r²SCAN predicts that ZnMg6CaO8 [P4/mmm] has a field gradient Vzz (Ca) of 3.62 ×10²¹ V/m², a field gradient's asymmetry (Ca) of 0.00, a quadrupole coupling size (Ca) of 3.57 MHz, a highest NQR line (Ca) of 0.764 MHz, a field gradient Vzz (Zn) of -5.68 ×10²¹ V/m² and a field gradient's asymmetry (Zn) of 0.00.
r²SCAN predicts that CaMgAg2Al2 [P-3m1] has a nearest neighbours (Ag–Al) of 2.60 Å, a nearest neighbours (Mg–Ag) of 2.95 Å and a nearest neighbours (Ca–Al) of 3.36 Å.
r²SCAN predicts that InTiCo2 [P4/mmm] has a log moment slope with log volume of 1.49 and a hydrostatic bulk modulus of 139 GPa.
r²SCAN gives Al2CuSe3S [P1] a volume of 23.0 Å³ per atom.
r²SCAN gives InPd2Np2 [P4/mbm] an electrons per atom (filled shells, In 5s) of 1.1, a band centre from the Fermi level (filled shells, In 5s) of -5.58 eV, an electrons per atom (filled shells, In 5p) of 2.0 and a band centre from the Fermi level (filled shells, In 5p) of -2.17 eV.
HSE predicts that NaTlP2O6 [C2/c] has a calculated band gap of 5.37 eV.
r²SCAN predicts that Y2S3 [P2_1/m] has an elastic constant (C44) of 32.9 GPa, an elastic constant (C55) of 37.4 GPa, an elastic constant (C66) of 18.6 GPa, an elastic constant (C15) of -0.4 GPa, an elastic constant (C25) of -1.2 GPa and an elastic constant (C35) of -7.3 GPa.
r²SCAN gives GaCuPtNi [Pmmm] (remark: metallic, and in good metals electrons carry most of the heat) an electronic thermal conductivity by Wiedemann Franz at 300 K of 63 W/(m K), a bulk over shear modulus of 2.49, a longitudinal sound speed of 4.93 km/s, a transverse sound speed of 2.52 km/s, a mean sound speed of 2.83 km/s, a Debye temperature of 360 K and a minimum lattice thermal conductivity of 1.0 W/(m K).